Calculated properties

- trigonal PbGe<sub>2</sub>SSe<sub>2</sub> in P-3m1: DFT-LDA density of states N(E) averaged over approximately E<sub>F</sub> ± 0.2 eV 0.012 states/eV per atom
- tetragonal calcium nitride CaN<sub>2</sub> in I4/mmm, on the lattice of SrN2: HSE06 hybrid DFT density of states N(E) averaged over approximately E<sub>F</sub> ± 0.2 eV 0.391 states/eV per atom, Fermi-surface average of v<sub>F</sub> 6.023 10⁵ m/s